First-principles data

Q: What does hybrid DFT (HSE06) give for a random alloy of Se0.75Fe0.25O2 [P42/mbc] (remark: The cell didn't keep the structure that is given, since its atoms moved up to 1.6 Å from their sites, the atoms of one kind of site moved 0.96 Å together and it was strained by 8%, so its values are those of a distorted form)?
A: The theoretical band gap is 1.48 eV.

Task: estimate the DFT (r2SCAN) result for the (0001) surface of ZrMn6Sn6 [P6/mmm] (terminated by a half-occupied layer of Sn over Sn).
Answer: vacuum work function 4.59 eV

Q: What does r2SCAN+rVV10 with HSE06 band edges give for the V_In defect in ordered In0.5Al0.5Sb [P-4m2]?
A: The (2-/-) defect level above the top of the valence band is 0.33 eV, the (2-/-) defect level below the bottom of the conduction band is 0.93 eV, the (3-/2-) defect level above the top of the valence band is 0.81 eV and the (3-/2-) defect level below the bottom of the conduction band is 0.45 eV.

Q: What does hybrid DFT (HSE06) give for the F_i–H_i complex in indium gallium zinc oxide [P2/m] (modeled as an ordered alloy) (remark: F_i can rearrange into a lower defect)?
A: The binding energy of the complex (positive = bound) for Fermi energy at mid-gap is 0.76 eV, the binding energy of the complex (positive = bound) for Fermi energy at the conduction band edge is 0.76 eV and the binding energy of the complex (positive = bound) for neutral defects is 2.84 eV.

Task: estimate the DFT (r2SCAN) result for Ta2CN [P4/mmm].
Answer: closest Ta–C contact distance 2.21 Å and closest Ta–N contact distance 2.21 Å

Q: What does r2SCAN+rVV10 with HSE06 band edges give for the V_Se defect in SrTeSe3 [Pnma] (crystallographic site 4c, frac. coords. [0.47, 0.25, 0.12]) (remark: further charges may be stable)?
A: The (0/2+) defect level above the top of the valence band is 0.16 eV and the (0/2+) defect level below the bottom of the conduction band is 0.18 eV.

Q: What does r2SCAN+rVV10 give for the (0001) surface of HgP2 [R3m] (terminated by Hg over P, from the bulk band edges)?
A: The conduction band minimum below the vacuum level is 4.57 eV.

Q: What does r2SCAN with HSE06 band edges give for the H_i defect in silver hexaselenohypodiphosphate [P2_12_12_1] (defect formation energy minimized over growth conditions) (remark: further charges may be stable)?
A: The energy of formation for net charge +1 with the electron chemical potential at the VBM is 0.76 eV and the energy of formation for net charge -1 with the electron chemical potential at the VBM is 2.44 eV.

Task: estimate the r2SCAN with HSE06 band edges result for the Al_Si defect in BaRh2Si9 [C2/c] (at (0.13, 0.46, 0.39), Wyckoff 8f, defect E_form minimized over allowed chemical potentials).
Answer: defect formation energy E^f for a mid-gap Fermi level 0.73 eV

Task: estimate the DFT (r2SCAN) result for the (001) surface of YMn2Ge2 [I4/mmm] (terminated by a half-occupied layer of Y over Ge and 2 Mn).
Answer: γ_surf 1.22 J/m2

Task: estimate the DFT (r2SCAN) result for the (100) surface of Mn4CoAl5 [P4/mmm] (terminated by Mn4Co over 5 Al).
Answer: vacuum work function 3.92 eV

Q: What does DFT (r2SCAN) give for the (100) surface of Ba4Ir3O10 [P21/c] (ending in O over Ba and IrO)?
A: The out-of-plane displacement of outer oxygen atoms (positive away from the slab centre) is -0.01 Å.

Task: estimate the DFT (r2SCAN) result for the (01-12) surface of boron subphosphide [R-3m] (terminated by B over 2 B, from the bulk band edges).
Answer: E_vac − E_VBM 6.22 eV

Task: estimate the r2SCAN+rVV10 result for the (1-10) surface of Sr2Sn(Se4)(OH)6·6H2O [P-1] (terminated by H (out of OH3) over O, H, Sr, OH2 (out of OH3) and 2 O).
Answer: out-of-plane displacement of outer hydrogen atoms (positive away from the slab centre) -1.05 Å

Task: estimate the DFT (r2SCAN) result for a chemically disordered alloy of Cu2V1.5As0.5O7 [C2/c].
Answer: alloy formation energy relative to the end members -1.3 meV per atom, enthalpic interaction parameter -0.039 eV per shared site, net spin magnetization 0.00 μB per atom, theoretical density 4.04 g/cm^3 and relative volume deviation from Vegard's law 0.5 %

Task: estimate the hybrid DFT (HSE06) result for the Al_Hf–Al_Zr complex in ordered Hf0.5Zr0.5O2 [Pc] (modeled as an ordered alloy) (remark: the host may rearrange around Al_Hf–Al_Zr(0)).
Answer: metastable (-/0) defect level above the top of the valence band 1.90 eV and metastable (-/0) defect level below the bottom of the conduction band 3.68 eV

Task: estimate the DFT (r2SCAN) result for the (110) surface of MgIn3 [Pm-3m] (terminated by a half-occupied layer of In over MgIn).
Answer: γ_surf 0.47 J/m2

Task: estimate the r2SCAN+rVV10 with HSE06 band edges result for the Rb_i defect in RbNaS [P4/nmm].
Answer: (0/+) defect level above the top of the valence band 3.39 eV and (0/+) defect level below the bottom of the conduction band 0.08 eV

Q: What does r2SCAN with HSE06 band edges give for the V_O defect in ordered Mg0.5Cd0.5O [R-3m] (defect formation energy minimized over growth conditions) (remark: further charges may be stable)?
A: The defect formation energy E^f for a mid-gap Fermi level is 0.25 eV.

Q: What does r2SCAN with HSE06 band edges give for the Tm_Zn defect in ZnGa2GeN4 [I-42m] (remark: 4f levels left out)?
A: The (0/+) defect level above the top of the valence band is 2.96 eV and the (0/+) defect level below the bottom of the conduction band is 0.03 eV.

Task: estimate the hybrid DFT (HSE06) result for the (11-20) surface of barium fluorogermanate [R-3] (terminated by F over F and F, from the bulk band edges).
Answer: conduction band minimum below the vacuum level 2.18 eV

Q: What does r2SCAN with HSE06 band edges give for the Zr_Sc defect in Au3ScO6 [P-1] (remark: further charges may be stable)?
A: The number of singly occupied orbitals in the +1 charge state is 0.00 and the number of singly occupied orbitals in the 0 charge state is 1.

Task: estimate the DFT (r2SCAN) result for the (001) surface of lanthanum platinum borocarbide [I4/mmm] (terminated by a half-occupied layer of Pt over B).
Answer: isotropic part of the surface stress tensor (positive for tension) -0.2 N/m

Task: estimate the r2SCAN+rVV10 result for a chemically disordered alloy of CdTe0.375Se0.625 [P6_3mc].
Answer: alloy formation energy relative to the end members 10.6 meV per atom, enthalpic interaction parameter 0.091 eV per shared site, theoretical density 5.69 g/cm^3 and relative volume deviation from Vegard's law -0.2 %